DFT results

a mean-field microkinetic model on RPBE//rev-vdW-DF2 (worse than guessing on published processes) gives Ir thermal ALD on Ir(111) with CpIr(cod) as precursor and N2H4 as co-reactant (doses: 10 Pa for 2 s then 100 Pa for 10 s, with 5 s purges, cod: 1,5-cyclooctadiene) (remark: this model missed its lab check; the model has no sink for the precursor's carbon, so any that stays limits growth; no growth of Ir; that may be false, as this functional puts deposition too far uphill) a net areal density of Ir atoms added per cycle at 100 °C of 0.00 atoms/nm², a net areal density of Ir atoms added per cycle at 200 °C of 0.00 atoms/nm², a net areal density of Ir atoms added per cycle at 300 °C of 0.00 atoms/nm² and a net areal density of Ir atoms added per cycle at 400 °C of 0.00 atoms/nm².